clean Mo(110) surface versus an a-HfO$_2$ surface with 6.7 OH groups per nm², initial uptake of Mo(CO)6 with no inhibitor, precursor partial pressure 10 Pa by transition-state theory on rev-vdW-DF2//r2SCAN+rVV10 (no better than guessing on published processes) (remark: this method missed its lab check on sticking probabilities; first steps on ideal surfaces, not a film's selectivity; one patch of a glass that a learned potential made; this approach missed its lab check on selectivity; uptake on Mo(110) may be too high) -> log10 of the uptake rate on Mo(110) over that on HfO2 (150 °C) 11.9, log10 of the uptake rate on Mo(110) over that on HfO2 (250 °C) 10.4, log10 of the uptake rate on Mo(110) over that on HfO2 (350 °C) 9.4